Calculated properties

We ran ωB97M-V/SMD//B3LYP-D4 on the third transition state in the aqueous cleavage of the Si-O bond of Si(OSi(OH)3)(OH)2-OSi(OH)3 (a cluster model of SiO2) by water (3 further explicit waters, in pure water, associative path; at this point: Si-O breaks) (remark: a structure keeps a stray imaginary mode) and found that its Wiberg bond order (WBO) of the silicon–oxygen bond to the leaving group is 0.23, its IAO-derived charge of the silicon center is 1.90 e and its IAO atomic charge on the departing O atom is -0.86 e.